{"formula": "tetragonal Pb4CdSe5", "sg": "I4/m", "xc": "DFT (r2SCAN)", "formation enthalpy [eV/atom]": -0.67}
{"formula": "cubic SrZrF6", "sg": "Fm-3m", "xc": "mBEEF", "formation enthalpy [eV/atom]": -4.12}
{"formula": "orthorhombic K2AuBr3Cl", "sg": "Amm2", "xc": "DFT-PBEsol", "formation enthalpy [eV/atom]": -1.21}
{"formula": "monoclinic WV2C3", "sg": "Cm", "xc": "DFT (r2SCAN)", "formation enthalpy [eV/atom]": -0.20}
{"formula": "ScZnPO", "sg": "R-3m", "xc": "DFT-PBEsol", "formation enthalpy [eV/atom]": -1.77}
{"formula": "monoclinic Ba4MgZn3Al2", "sg": "Cm", "xc": "hybrid DFT (HSE06)", "formation enthalpy [eV/atom]": -0.18}
{"formula": "CaPbTi2O6", "sg": "Amm2", "xc": "WC", "remark": "doubtful: it relaxed to a cell whose proportions differ from the given one's by over 8%", "formation enthalpy [eV/atom]": -2.89}
{"formula": "rhombohedral ZnSnCl6", "sg": "R-3", "xc": "DFT (r2SCAN)", "formation enthalpy [eV/atom]": -1.14}
{"formula": "monoclinic Cd2Pb2AsP2Sb", "sg": "C2", "xc": "PET-OMat-S (machine-learned potential)", "formation enthalpy [eV/atom]": 0.09}
{"formula": "monoclinic La6As2SbP3", "sg": "C2/m", "xc": "TM", "remark": "doubtful: it includes the strain energy of another functional's geometry", "formation enthalpy [eV/atom]": -1.53}
{"formula": "rhombohedral MoZn3Ga3", "sg": "R-3m", "xc": "hybrid DFT (HSE06)", "remark": "doubtful: it includes the strain energy of another functional's geometry", "formation enthalpy [eV/atom]": -0.07}
{"formula": "cubic NaLaAuAs", "sg": "F-43m", "xc": "DFT (r2SCAN)", "formation enthalpy [eV/atom]": -0.97}
{"formula": "trigonal HfSn3SSe7", "sg": "P3m1", "xc": "r²SCAN+D3(BJ)", "formation enthalpy [eV/atom]": -0.73}
{"formula": "monoclinic Se2Cl", "sg": "C2/m", "xc": "RPA@r²SCAN", "formation enthalpy [eV/atom]": -0.09}
{"formula": "LaCuAs", "sg": "P63/mmc", "xc": "optPBE-vdW", "formation enthalpy [eV/atom]": -0.94}
{"formula": "orthorhombic TiMoPtAl3", "sg": "Amm2", "xc": "PET-OMat-S (machine-learned potential)", "formation enthalpy [eV/atom]": -0.58}
{"formula": "hexagonal Rb2AgAuTe2", "sg": "P-6m2", "xc": "mBEEF", "formation enthalpy [eV/atom]": -0.83}
{"formula": "HgZn4Te5", "sg": "I-4m2", "xc": "DFT-PBEsol", "formation enthalpy [eV/atom]": -0.34}
{"formula": "monoclinic Ga2SbAs", "sg": "Cm", "xc": "hybrid DFT (HSE06)", "formation enthalpy [eV/atom]": -0.22}
{"formula": "trigonal TaWSi2C4", "sg": "P3m1", "xc": "DFT (r2SCAN)", "formation enthalpy [eV/atom]": 0.03}
{"formula": "orthorhombic Ti3C", "sg": "Cmcm", "xc": "DFT-PBEsol", "formation enthalpy [eV/atom]": -0.41}
{"formula": "LuTlSSe", "sg": "P-6m2", "xc": "r²SCAN+rVV10", "formation enthalpy [eV/atom]": -1.64}
{"formula": "orthorhombic NaKAuP", "sg": "Ama2", "xc": "MACE-MPA-0 (machine-learned potential)", "formation enthalpy [eV/atom]": -0.46}
{"formula": "hexagonal Hf6NiGe2", "sg": "P-62m", "xc": "DFT-PBEsol", "formation enthalpy [eV/atom]": -0.57}
{"formula": "ZnScIrPt", "sg": "F-43m", "xc": "PET-MAD-S 1.6 (machine-learned potential)", "formation enthalpy [eV/atom]": -0.86}
{"formula": "orthorhombic Hf2Ti2CN3", "sg": "Pmm2", "xc": "DFT-PBEsol", "formation enthalpy [eV/atom]": -1.66}
{"formula": "hexagonal SrZn2Pd3", "sg": "P6/mmm", "xc": "SevenNet-l3i5 (machine-learned potential)", "formation enthalpy [eV/atom]": -0.63}
{"formula": "monoclinic VAs4", "sg": "C2/c", "xc": "hybrid DFT (HSE06)", "formation enthalpy [eV/atom]": -0.17}
{"formula": "NbVCu8", "sg": "Cmmm", "xc": "DFT (r2SCAN)", "formation enthalpy [eV/atom]": 0.05}
{"formula": "GaB4As5", "sg": "Cm", "xc": "PET-MAD-S 1.6 (machine-learned potential)", "formation enthalpy [eV/atom]": -0.08}
{"formula": "orthorhombic BaCaAu4Si4", "sg": "Cmmm", "xc": "rMS-RPBEl", "formation enthalpy [eV/atom]": -0.47}
{"formula": "hexagonal CaAu2Ga3", "sg": "P6/mmm", "xc": "PET-MAD-S 1.6 (machine-learned potential)", "formation enthalpy [eV/atom]": -0.44}